Simulation summary

formula  symmetry  theory  mean first-shell distance at the In site [angstrom]
monoclinic AgCu2In5  Cm  r2SCAN  3.206